## (112̄0) SSe₂TeZn₄ surface [R3m, rhombohedral], film 8.0 angstroms in thickness
MACE-MPA-0 (machine-learned potential) results
specific surface energy: 0.2 J m-2

## (100) AlIr₂SrTa surface [I4̄m2, tetragonal], film 6.3 angstroms in thickness
DFT (PBEsol) results
specific surface energy: 1.7 J m-2

## (001) CuPt₂ surface [I4/mmm, tetragonal], film 22.3 angstroms in thickness
HSE06 hybrid DFT results
remark: doubtful: it includes the strain energy of another functional's geometry
specific surface energy: 2.0 J m-2

## (100) AlGa₂Ru₃ surface [Cmmm, orthorhombic], film 4.2 angstroms in thickness
PET-OMAD-S (machine-learned potential) results
specific surface energy: 2.0 J m-2